Simulation summary

SrLa2HfO6 (R-3); r²SCAN; ρ: 6.727 g/cm³; mean nearest-neighbor separation: 2.179 Å; cell length a: 6.125 Å; unit-cell edge length c: 14.59 Å; average distance from the Hf site to its 6 nearest neighbors: 2.086 Å
Hf₂Ni₂GaBi (P4̄m2, #115), using the Hf₂Pt₂GaBi cell parameters; GW (G₀W₀@HSE06); calculated min. direct gap: 0.559 eV
FePt₂Ga (P4/mmm, #123); HSE06 (remark: doubtful: it includes the strain energy of another functional's geometry); formation energy from the elements: -0.61 eV atom⁻¹
ReWCr₁₀ (P1̄, #2), (001) biaxial strain, ε = +1%; HSE06; calculated bandgap energy: 0.00 eV